Computed values

## a-InGaZnO4 at a low density of 5.24 g/cm³, Ga atom (with a share of the trapped electrons; neighbours O at 1.84, 1.87 and 1.99 Å; nearest metal Ga at 2.57 Å; 1.45 Å from the defect) at an O vacancy (charge 0; the missing O was bonded to 2 Ga and 1 Zn; nearest metals Ga at 1.4 Å, Ga at 1.6 Å, Zn at 2.2 Å, Ga at 3.3 Å and In at 3.3 Å)
DFT-r2SCAN results
remark: a learned potential made the glass
defect-induced increase in the s-electron population of the atom's sphere: 0.07